Simulation summary

## Ga3Al2P4As [Imm2], neutral Al-on-P antisite (next to 3 Al and 1 Ga), 30-atom cell
optB88-vdW results
remark: doubtful: the moment doesn't fit the electron count, so bands are partly filled on this k-mesh
net spin magnetisation per cell: 0.778 Bohr magnetons
max. atomic spin moment ms: 0.229 Bohr magnetons

## beta-Si3N4, C_N center (site 2 of 2), with 12.5% carbon
revPBE+D3 results
net spin magnetisation per cell: 1 Bohr magnetons
max. atomic spin moment ms: 0.551 Bohr magnetons